First-principles data

MgB2C2 (Pbcn) was studied in derived from diffusion Monte Carlo on cohesion (with LDA's fixed nodes) and from the RPA on formation and cohesion (on r²SCAN's orbitals), where its cohesive energy missed by the RPA equals 0.35 eV/atom.
B8 BeSe was studied in derived from diffusion Monte Carlo on cohesion (with LDA's fixed nodes) and from the RPA on formation and cohesion (on r²SCAN's orbitals), where its cohesive energy missed by the RPA equals 0.10 eV/atom.
B2S2O9 (C2) was studied in derived from diffusion Monte Carlo on cohesion (with LDA's fixed nodes) and from the RPA on formation and cohesion (on r²SCAN's orbitals), where its cohesive energy missed by the RPA equals 0.31 eV/atom.
SrSi2 (P63mc) was studied in derived from diffusion Monte Carlo on cohesion (with LDA's fixed nodes) and from the RPA on formation and cohesion (on r²SCAN's orbitals), where its cohesive energy missed by the RPA equals 0.15 eV/atom.
SrSb2B2O7 (R32) was studied in derived from diffusion Monte Carlo on cohesion (with LDA's fixed nodes) and from the RPA on formation and cohesion (on r²SCAN's orbitals), where its cohesive energy missed by the RPA equals 0.23 eV/atom.
BeB2C2 (Cc) was studied in derived from diffusion Monte Carlo on cohesion (with LDA's fixed nodes) and from the RPA on formation and cohesion (on r²SCAN's orbitals), where its cohesive energy missed by the RPA equals 0.40 eV/atom.
C8HS (P1) was studied in derived from diffusion Monte Carlo on cohesion (with LDA's fixed nodes) and from the RPA on formation and cohesion (on r²SCAN's orbitals), where its cohesive energy missed by the RPA equals 0.44 eV/atom.
NaLi2B3C3 (Pnma) was studied in derived from diffusion Monte Carlo on cohesion (with LDA's fixed nodes) and from the RPA on formation and cohesion (on r²SCAN's orbitals), where its cohesive energy missed by the RPA equals 0.31 eV/atom.
Ca2C3 (C2/m) was studied in derived from diffusion Monte Carlo on cohesion (with LDA's fixed nodes) and from the RPA on formation and cohesion (on r²SCAN's orbitals), where its cohesive energy missed by the RPA equals 0.35 eV/atom.
BaSiF6 (R-3m) was studied in derived from diffusion Monte Carlo on cohesion (with LDA's fixed nodes) and from the RPA on formation and cohesion (on r²SCAN's orbitals), where its cohesive energy missed by the RPA equals 0.26 eV/atom.
Within derived from diffusion Monte Carlo on cohesion (with LDA's fixed nodes) and from the RPA on formation and cohesion (on r²SCAN's orbitals), Be4Al4C5 (P-3m1) is found to have a cohesive energy missed by the RPA of 0.27 eV/atom.
Mg3Te2Se (Cc) was studied in derived from diffusion Monte Carlo on cohesion (with LDA's fixed nodes) and from the RPA on formation and cohesion (on r²SCAN's orbitals), where its cohesive energy missed by the RPA equals 0.22 eV/atom.
Within derived from diffusion Monte Carlo on cohesion (with LDA's fixed nodes) and from the RPA on formation and cohesion (on r²SCAN's orbitals), MgCN2 (R-3m) is found to have a cohesive energy missed by the RPA of 0.22 eV/atom.
chalcopyrite BeSiAs2 was studied in derived from diffusion Monte Carlo on cohesion (with LDA's fixed nodes) and from the RPA on formation and cohesion (on r²SCAN's orbitals), where its cohesive energy missed by the RPA equals 0.14 eV/atom.
Within derived from diffusion Monte Carlo on cohesion (with LDA's fixed nodes) and from the RPA on formation and cohesion (on r²SCAN's orbitals), P3O6F3 (R3m) is found to have a cohesive energy missed by the RPA of 0.28 eV/atom.
SiB5C (C2/m) was studied in derived from diffusion Monte Carlo on cohesion (with LDA's fixed nodes) and from the RPA on formation and cohesion (on r²SCAN's orbitals), where its cohesive energy missed by the RPA equals 0.41 eV/atom.